Computed values

formula & symmetry & case & functional & density of states within about 0.2 eV of the Fermi level [states/eV per atom] \\
\hline
orthorhombic ordered Ga0.4Al0.6 & Immm & (010) facet, 10.3 Å thick & DFT-PBEsol & 0.452 \\
tetragonal Zr2CN & P4/mmm & (110) facet, 7.0 Å thick & DFT-PBE & 0.280 \\